{"compound": "non-crystalline InGaZnO4", "system": "O atom (bonded to 1 In, 1 Ga and 2 Zn at 1.87 to 2.38 Å), pristine, quenched model 7", "method": "r2SCAN with semicore states", "remark": "such values missed their lab check; a learned potential made the glass", "NQCC C_Q for ¹⁷O [MHz]": 4.10}